First-principles data

With r²SCAN, we obtain for Y_Ti in a-Ti47N33O20 (mean over sites) (remark: a learned potential made the glass) a q_Bader(Y) of 1.83 e, a Bader region volume of the Y atom of 11.9 Å3, a magnetic moment of Y of 0 μ_B and a nearest-neighbour distance from Y of 2.21 angstrom.